{"compound": "LaCoB3O7(0 2 1) surface", "space_group": "Cmme", "system": "O-terminated, with 2 Co beneath, from the bulk band edges", "method": "HSE", "EA [eV]": 2.1}
{"compound": "CaS3O10", "space_group": "P21/c", "system": "(10-1) surface, ending in half a plane of O over half a plane of O, O, S3O2, CaO4, 2 O, CaO4, S3O2, O and 2 O, from the bulk band edges", "method": "r²SCAN", "EA [eV]": 2.7}
{"compound": "Cu4TiTe4(1 1 2) surface", "space_group": "I-42m", "system": "Ti-terminated, with 4 Te beneath, from the bulk band edges", "method": "HSE", "EA [eV]": 3.0}
{"compound": "Ba2NiTeO6", "space_group": "R-3m", "system": "(01-12) surface, ending in Ba over O, from the bulk band edges", "method": "r2SCAN+U", "EA [eV]": 1.4}
{"compound": "Ba4Fe3Se10", "space_group": "P21/c", "system": "(010) surface, ending in Se over half a plane of Fe, Se, Se, Ba, Ba and Fe, from the bulk band edges", "method": "r2SCAN+rVV10", "EA [eV]": 4.3}
{"compound": "TlCuHfS3(0 2 1) surface", "space_group": "Cmcm", "system": "Cu-terminated, with S beneath, from the bulk band edges", "method": "HSE", "EA [eV]": 3.3}
{"compound": "LiDyP4O12", "space_group": "C2/c", "system": "(001) surface, ending in half a plane of O over O, half a plane of O and P, from the bulk band edges", "method": "r²SCAN", "remark": "4f levels left out", "EA [eV]": 3.2}
{"compound": "In2GeS4(1 0 0) surface", "space_group": "C2/m", "system": "terminated by half a layer of Ge, with S beneath, from the bulk band edges", "method": "r²SCAN", "EA [eV]": 4.3}
{"compound": "LiAlSi2O6", "space_group": "C2/c", "system": "(11-1) surface, ending in Li over O, from the bulk band edges", "method": "r²SCAN", "EA [eV]": 1.6}
{"compound": "CuCd2GaTe4(0 0 1) surface", "space_group": "I-42m", "system": "terminated by half a layer of Cd, with 2 Te beneath, from the bulk band edges", "method": "r2SCAN+rVV10", "EA [eV]": 4.0}
{"compound": "Ba2Ag2CoO2Se2(0 0 1) surface", "space_group": "I4/mmm", "system": "terminated by half a layer of Se, with 2 Ag beneath, from the bulk band edges", "method": "r²SCAN", "EA [eV]": 4.9}
{"compound": "BaSrSn(1 0 0) surface", "space_group": "Pnma", "system": "Ba-terminated, with Sr beneath, from the bulk band edges", "method": "HSE", "EA [eV]": 1.6}
{"compound": "AgTiF6(1 0 -1) surface", "space_group": "P-1", "system": "terminated by half a layer of Ag, with F beneath, from the bulk band edges", "method": "r²SCAN", "EA [eV]": 7.8}
{"compound": "Ag2ZnI4", "space_group": "Pmn21", "system": "(110) surface, ending in I over AgI, from the bulk band edges", "method": "HSE", "EA [eV]": 3.4}
{"compound": "lithium metagermanate(1 1 0) surface", "space_group": "Cmc2_1", "system": "LiO-terminated, with LiGeO beneath, from the bulk band edges", "method": "r²SCAN", "EA [eV]": 2.2}
{"compound": "In7Te10", "space_group": "R32", "system": "(10-11) surface, ending in InTe0.5 (out of In2Te2) over InTe2, In, Te, In, 2 Te, In, In, Te, Te, Te, Te, Te, In, In, 2 Te, In, Te, In, InTe2, In2Te2 and Te, from the bulk band edges", "method": "r2SCAN+rVV10", "EA [eV]": 3.9}